ScPo (scandium polonide) [P63/mmc], (11-20) slab, film 4.0 angstroms in thickness by r2SCAN+D3(BJ) -> surface energy 0.58 J/m^2
Ga3N2P [P3m1], (11-20) surface, 6.8 Å film by DFT-PBEsol -> surface energy 0.78 J/m^2
α-strontium uranate (11-20), film 3.9 angstroms in thickness by DFT-r2SCAN -> surface energy 0.72 J/m^2
CuTeSe (001) [P213], film 9.4 angstroms in thickness by optPBE-vdW -> surface energy 0.30 J/m^2
Rb2PdI6 (rubidium hexaiodopalladate) [I4/m], (101) slab, film 12.7 angstroms in thickness by LAK (remark: doubtful: it includes the strain energy of another functional's geometry) -> surface energy 0.11 J/m^2
Ti2AgAl3 (11-20) [P3m1], film 7.3 angstroms in thickness by DFT-HSE06 (remark: doubtful: it includes the strain energy of another functional's geometry) -> surface energy 1.43 J/m^2
Cs2SnCl2At2 (100) [I4/mmm], film 5.6 angstroms in thickness by DFT-HSE06 -> surface energy 0.09 J/m^2
Ti6Co5Cu (001) [Immm], film 18.8 angstroms in thickness by DFT-PBEsol -> surface energy 2.00 J/m^2